Calculations on Bi on Ge's site next to Si on Ge's site in diamond-cubic Ge (Fd-3m) (at the measured lattice, charge +1, atom: Ge with 3 Ge at 2.44 Å and 1 Bi at 2.69 Å, 2.7 Å from the defect) with PBEsol ΔSCF on r2SCAN geometries (remark: such values missed their lab check; one k-point can split like atoms by about 0.3 eV) yield a core-level Ge 2p binding-energy shift (relative to the perfect crystal) of 0.33 eV.

With r2SCAN, we obtain for an ordered alloy with O on 1 of 8 N sites in AlN (P63mc) (wurtzite structure, neutral Al8N7O cell of symmetry Cm, in shear on (10-10) along [-12-10], other stresses relaxed) (remark: the cell distorts with no load, and only one orientation of that was followed; on a k-mesh that may miss the band edges) a theoretical band gap (from the highest filled to the lowest empty level, so zero if the guest adds carriers, at 0% shear strain) of 0.00 eV, a theoretical band gap (from the highest filled to the lowest empty level, so zero if the guest adds carriers, at 1.4% shear strain) of 0.00 eV, a theoretical band gap (from the highest filled to the lowest empty level, so zero if the guest adds carriers, at 3.5% shear strain) of 0.00 eV, a theoretical band gap (from the highest filled to the lowest empty level, so zero if the guest adds carriers, at 7% shear strain) of 0.00 eV, a theoretical band gap (from the highest filled to the lowest empty level, so zero if the guest adds carriers, at 10.5% shear strain) of 0.14 eV and a theoretical band gap (from the highest filled to the lowest empty level, so zero if the guest adds carriers, at 14% shear strain) of 0.18 eV.

With transition-state theory on HSE06//r2SCAN+rVV10 with r2SCAN+rVV10's prefactor, we obtain for a single Pt adatom on monolayer h-BN under 3% of biaxial tension (remark: the same calculation in r2SCAN+rVV10 missed its lab check on barriers) a rate per path of hopping in the easiest direction (25 °C) of 0.87 s⁻¹, a rate per path of hopping in the easiest direction (100 °C) of 260 s⁻¹, a rate per path of hopping in the easiest direction (250 °C) of 170000 s⁻¹ and a rate per path of hopping in the easiest direction (400 °C) of 6.1e+06 s⁻¹.

With PBEsol, we obtain for randomly distributed Cu_Hf substitutional defects in HfN (Fm-3m) (concentration 24% on the hafnium sublattice, 12.0 per 100 sites overall) (remark: the lattice partly rebuilt itself on relaxing; not fully relaxed) a root-mean-square displacement of the atoms from their lattice sites of 0.34 Å and a largest principal strain against the perfect crystal at equal volume (in any cell, uncertain by up to 2 points) of 0.8 %.